Q: What does DFT-HSE06 give for Ca on In's site in zinc-blende InP in F-43m?
A: The shortest Ca–P bond length, q = 0 is 2.71 Å, the Ca displacement from the ideal lattice site, charge state 0 is 0.44 Å, the shortest Ca–P bond length, q = -1 is 2.67 Å and the Ca displacement from the ideal lattice site, charge state -1 is 0.13 Å.